Calculated properties

r²SCAN run on body-centered cubic molybdenum, diffusion of the Zr_Mo-V_Mo complex, path: the lowest for long-range travel finished: migration energy ΔEm = 1.51 eV
harmonic transition-state theory on r2SCAN+rVV10//rev-vdW-DF2 run on the reaction CH3C(CH3)NC(CH3)N* → CH3C(CH3)N* + CH3CN* on Co/Si-terminated CoSi(100) (remark: the same calculation in rev-vdW-DF2 missed its lab check on barriers; the slab's lower magnetic state isn't used) finished: log10 of the reverse reaction rate per site in s⁻¹ at unit coverages and 300 °C = 1.5
r²SCAN run on amorphous InGaZnO4 of low density (4.75 g/cm³), Ga atom (bonded to 4 O; 3.21 Å from the defect) at interstitial H (charge +1; as a hydroxyl; nearest metals Ga at 2.4 Å, In at 2.6 Å, Zn at 2.8 Å, Ga at 3.2 Å and Zn at 3.3 Å) (remark: not checked against measurements; a learned potential made the glass; without the cell's charged background, about 0.2 eV higher per unit of positive charge; with the core hole its sign may differ) finished: Ga 1s binding energy shift in the initial-state approximation, relative to the Ga mean in the pristine film = 0.22 eV, initial-state Ga 1s core-level binding energy shift relative to the same atom in the defect-free structure = 0.05 eV
rev-vdW-DF2 run on H2 on CH3/Ru(0001) at a precoverage of 6.9 CH3/nm², 1.02 nm² cell finished: net Bader charge of the adsorbate = -0.08 e, adsorbate-induced work function change = 0.10 eV, wavenumber of the stiffest harmonic adsorbate mode = 2242 cm-1
transition-state theory on HSE06-D3(BJ)//r2SCAN+rVV10 run on a-Si3N4 with 4.3 F/nm² and 4.3 NH/nm², reaction N-H* + MoF6 → N-MoF5* + HF, 1.16 nm² cell, gas at 10 Pa (remark: r2SCAN+rVV10 missed its lab check on sticking probabilities; its edge-sharing tetrahedra may be unusually reactive; one patch of a glass that a learned potential made; the slab has a lower form; with estimated vibrations) finished: common logarithm of the net per-site reaction rate in s⁻¹ at 150 °C, competition from other reactions ignored = -5.5, common logarithm of the net per-site reaction rate in s⁻¹ at 250 °C, competition from other reactions ignored = -4.5, common logarithm of the net per-site reaction rate in s⁻¹ at 350 °C, competition from other reactions ignored = -3.8, common logarithm of the net per-site reaction rate in s⁻¹ at 450 °C, competition from other reactions ignored = -3.3
r²SCAN run on cubic Y2O3, Mn-on-Y substitution, minimum-energy configuration at every charge state (remark: not checked against measurements) finished: ΔV_rel (q = -1, EF = EV) = -3.3 Å³, trace of the relaxation volume tensor for q = -1, EF at the CBM = -7.7 Å³
r2SCAN+rVV10//rev-vdW-DF2 run on CoH(PF3)(ads) → Co(PF3)(ads) + H(ads) on CoAl(110) with mixed Al/Co termination (remark: this method puts whole depositions too far uphill; a ligand is bound by another atom than usual; the energy of spin polarization is rev-vdW-DF2's; the program warned about an electronic state; the slab's lower magnetic state isn't used) finished: energy of reaction with all species adsorbed separately = -0.07 eV
r2SCAN ΔSCF on r2SCAN+rVV10 geometries run on bare RuAl(110), surface Ru atom (bonded to 6 Al and 4 Ru, and to C of the adsorbate; 0.1 Å above the adsorbate-free surface's top heavy atom; one of 2 alike) beside reacted Mo(CO)6 (split into C5MoO5 (on Al and Ru) and CO (on Al and Ru)), coverage 1.00 per nm² (remark: its lab check passed, but had no case like this; other products may be lower) finished: Ru 3d5/2 binding energy shift relative to the substrate peak = 0.04 eV, initial-state component of the Ru 3d5/2 binding energy shift with respect to the substrate line = 0.04 eV, Ru 3d5/2 final-state shift vs. the substrate line = 0.00 eV
r2SCAN+rVV10 run on amorphous SiO2 with 4.1 OH per nm², band of the O-H stretch of weakly hydrogen-bonded OH bonded to Si (the higher in wavenumber of 2 such; one mode per cell) at the reacting site before the step O-H* + O-MoCl4* → (O)2MoCl3* + HCl (earlier: MoCl5 binds at O-H and loses Cl as HCl), 1.5 nm² cell (remark: such values missed their lab check in r2SCAN+rVV10; one small patch, and a learned potential made the glass; rough for a hydrogen-bonded group) finished: anharmonic frequency (Morse estimate) = 3547 cm-1
HSE06 run on wurtzite zinc monoxide, Si_Zn-V_Zn pair, charge +1, spin 1/2, about C1 symmetry, nucleus: Si with 4 O at 1.62 to 1.67 Å, part of the defect, 5.28 Å from the atom with the most spin (remark: the isotropic part lacks core polarization) finished: eigenvalue of A(²⁹Si) closest to zero = -0.10 MHz, ²⁹Si A-tensor principal component of second-largest magnitude = 0.17 MHz, largest-magnitude principal value of the ²⁹Si hyperfine tensor = 0.19 MHz
r2SCAN+rVV10 run on Mo_4 on single-layer WS2, lowest heaped or upright form finished: shortest Mo-Mo distance in the cluster = 2.08 Å, distance to the nearest surface S atom = 2.27 Å, net atomic charge summed over the cluster, Bader method = 1.62 e, cluster net spin magnetic moment from Hirshfeld analysis = 0.0 μ_B, cluster–substrate binding energy excluding the relaxation of the detached cluster (positive = bound) = 4.38 eV
rev-vdW-DF2//r2SCAN+rVV10 run on Si(110) surface with its remaining dangling bonds terminated by H, reaction BH3(g) → BH2* + H* (dissociative adsorption) at two bonded surface atoms (bare Ge and bare Ge), 1.25 nm² cell (remark: not checked against measurements) finished: reactant adsorption energy (negative if bound) = -1.06 eV, reaction energy ΔE, separated reactants → product = -1.24 eV